According to HISS+SOC, a film, in (110) orientation, of Ta-Au-Cu compound TaAu2Cu (ca. 8 Å thick, outermost gold exchanged for palladium) (remark: doubtful) has a density of states within about 0.2 eV of the Fermi energy of 0.472 states/eV per atom.

At the hybrid DFT (HSE06) level, the (110) surface plane of Ti-V-Pd compound Ti4VPd3 in P4/mmm (8.1 Å thick) shows a density of states within about 0.2 eV of the Fermi energy of 0.696 states/eV per atom.

At the DFT (PBEsol) level, W3GaAl3Ge2 (tungsten gallium aluminum germanide) in C2 shows a density of states within about 0.2 eV of the Fermi energy of 0.313 states/eV per atom, a shear modulus (VRH average) of 112.0 GPa, an aggregate Young's modulus Y (VRH) of 279.4 GPa, a Poisson's ratio (Hill) of 0.247, a longitudinal wave velocity of the polycrystalline aggregate of 5.626 km s⁻¹ and a speed of sound (shear waves, polycrystal) of 3.263 km s⁻¹.

At the WC level, the (110) surface of RuPtNi2 in P4/mmm (11.2 Å film) shows a density of states within about 0.2 eV of the Fermi energy of 1.342 states/eV per atom.

At the DFT (PBEsol) level, the (101) surface plane of W-Ir-Al compound WIr5Al4 in P4/mmm (11.4 Å thick) shows a density of states within about 0.2 eV of the Fermi energy of 0.389 states/eV per atom.

At the rev-vdW-DF2 level, the (0001) surface plane of Pd-Ga-Al compound Pd2Ga2Al in P-3m1 (10.3 Å thick) shows a density of states within about 0.2 eV of the Fermi energy of 0.307 states/eV per atom.

At the hybrid DFT (HSE06) level, the (001) surface of Nb6Mo5Ru in Immm (6.8 Å film) shows a density of states within about 0.2 eV of the Fermi energy of 0.905 states/eV per atom.

At the DFT (r2SCAN) level, the (110) surface plane of Hf-Rh-Co-Ga compound HfRhCoGa in F-43m (4.3 Å thick) shows a density of states within about 0.2 eV of the Fermi energy of 0.547 states/eV per atom, a spin polarisation of the electronic states near the Fermi level of -31.84 % and a largest atomic spin magnetic moment of 1.030 μB.

According to DFT (PBEsol), the (10-10) surface plane of MnFeAs (manganese iron arsenide) in P-62m (16.1 Å thick) has a density of states within about 0.2 eV of the Fermi energy of 0.527 states/eV per atom, a spin polarisation of the electronic states near the Fermi level of -43.63 % and a largest atomic spin magnetic moment of 3.325 μB.

According to hybrid DFT (HSE06), the (100) surface plane of VW3N4 (vanadium tungsten nitride) in Imm2 (4.2 Å thick) has a density of states within about 0.2 eV of the Fermi energy of 0.309 states/eV per atom.

According to DFT (PBEsol), the Pt-Cu-Al compound PtCu2Al in I-4m2 has a density of states within about 0.2 eV of the Fermi energy of 0.330 states/eV per atom, a Fermi-surface average of vF of 7.883 10⁵ m/s, a shear modulus (VRH average) of 58.03 GPa, an aggregate Young's modulus Y (VRH) of 157.8 GPa, a C11 of 229.6 GPa and a C12 of 156.8 GPa.

At the DFT (PBEsol) level, a film, in (110) orientation, of Ta-Pt compound TaPt5 (around 14 Å thick, {311} surface in the parent cubic setting, substitutional Pd on the outermost Pt sites) shows a density of states within about 0.2 eV of the Fermi energy of 0.624 states/eV per atom.

According to PBEsol+D3(BJ), the (101) surface plane of Mg-Zn-Al compound Mg5Zn4Al4 in I4/m (3.8 Å thick) (remark: doubtful) has a density of states within about 0.2 eV of the Fermi energy of 0.536 states/eV per atom.

At the HSE12 level, the (110) surface plane of Y-Au-Zn compound Y3Au2Zn3 in Cmcm (8.1 Å thick) shows a density of states within about 0.2 eV of the Fermi energy of 0.535 states/eV per atom.

According to DFT (r2SCAN), the (100) surface of MgY4In3 in I4/mmm (5.2 Å film) has a density of states within about 0.2 eV of the Fermi energy of 1.278 states/eV per atom.

At the DFT (LDA) level, Y4CTe2 in C2/m (remark: doubtful: the average over energy may be far from the value at the Fermi level itself, and can even change the other way) shows a density of states within about 0.2 eV of the Fermi energy of 0.688 states/eV per atom.